Within r2SCAN with HSE06 band edges, a Ni3B/SiGe(110) Schottky contact (remark: this method failed its lab check) is found to have an n-type Schottky barrier height of 0.71 eV and a p-type Schottky barrier height of 0.32 eV.

a Ni2In3/ZnO(0001) Schottky contact was studied in r2SCAN with HSE06 band edges (remark: this method failed its lab check), where its n-type Schottky barrier height equals -0.19 eV and its p-type Schottky barrier height equals 2.69 eV.

Within r2SCAN+rVV10 with HSE06 band edges, I41/amd Sn(110) on Pnma BaBr2(001) (remark: this method failed a lab check: a barrier's change between two metals on one substrate) is found to have an n-type Schottky barrier height of 2.73 eV and a p-type Schottky barrier height of 2.46 eV.

Within r2SCAN+rVV10 with HSE06 band edges, CuPd(110) on WO3(001) (monoclinic tungsten trioxide structure) is found to have an n-type Schottky barrier height of 0.33 eV.